Calculated properties

| compound | symmetry | case | method | remark | result |
|---|---|---|---|---|---|
| tetragonal Pu2Ni2In | No. 127 | - | r2SCAN | not the ground state | net spin moment 2.11 Bohr magnetons per atom |
| (100)-oriented tetragonal Mg2Zn2Al surface | No. 127 | 9.9 Å slab | PBEsol | - | N(E) within ~0.2 eV of E_F 0.429 states/eV per atom |
| (10-10)-oriented rhombohedral CoNi2Zn surface | No. 166 | 5.8 Å slab | SevenNet-l3i5 (machine-learned potential) | - | surface formation energy 1.79 J/m² |
| (110)-oriented tetragonal MgMnAu2 surface | No. 123 | 6.8 Å slab | PBEsol | - | work function φ 4.27 eV |
| V2TaNbO8 | Cmm2 | neutral V vacancy (site 2 of 2), 24-atom cell | r2SCAN | - | average outward displacement of the defect's nearest neighbors 0.178 Å; maximum displacement of a host atom from its unrelaxed position 0.265 Å |
| hexagonal Ta2MoCrN4 | No. 187 | copper substitutional on chromium, substituted fraction x = 1/4 | PBEsol | - | N(E) within ~0.4 eV of E_F 0.450 states/eV per atom; spin polarization near E_F 3.02 %; total magnetic moment per cell 2.553 μ_B; largest atomic spin magnetic moment 0.672 μ_B |
| Ti5IrGa2 | I4/mmm | neutral Ga-on-Ti antisite (next to 2 Ga, 4 Ir and 8 Ti), 32-atom cell | HISS | - | N(E) within ~0.4 eV of E_F 0.482 states/eV per atom |
| ThIn2PbTe4 | P2/m | Cd substituting for In (site 1 of 2), 1 in 8 | r2SCAN | - | energy of substitution 0.81 eV |
| orthorhombic Ca2BiAsO6 | No. 36 | - | OFR2 | - | heat of formation -2.16 eV per atom |
| Nb3WNi4Ge4 | Pm | - | r2SCAN | - | average distance from Nb to its 16 nearest neighbors 2.944 Å; average distance from W to its 16 nearest neighbors 2.932 Å |
| trigonal RbFeGaF6 | No. 149 | - | HSE06 | - | theoretical highest occupied to lowest unoccupied eigenvalue gap 3.540 eV; largest atomic spin magnetic moment 3.635 μ_B |
| tetragonal Ti4NbC4 | No. 87 | nitrogen substitutional on carbon, substituted fraction x = 1/16 | HISS | - | N(E) within ~0.4 eV of E_F 0.273 states/eV per atom |
| tetragonal Ca5Cu2Cd | No. 140 | neutral cadmium-site vacancy, 32-atom host supercell | HSEsol | - | N(E) within ~0.4 eV of E_F 0.582 states/eV per atom |
| (100)-oriented orthorhombic TaNbNi surface | No. 70 | 7.5 Å slab | r2SCAN+SOC | - | theoretical energy band gap 0.00 eV |
| rhombohedral Mn3Fe4 | No. 146 | copper substitutional on iron (site 2 of 2), substituted fraction x = 1/20 | HSE12s | - | N(E) within ~0.4 eV of E_F 0.391 states/eV per atom; spin polarization near E_F -36.50 %; total magnetic moment per cell 118.6 μ_B; largest atomic spin magnetic moment 4.134 μ_B |
| (10-10)-oriented hexagonal Pt5Al surface | No. 189 | 4.1 Å slab | r2SCAN+SOC | doubtful: it includes the strain energy of another functional's geometry | surface formation energy 2.11 J/m² |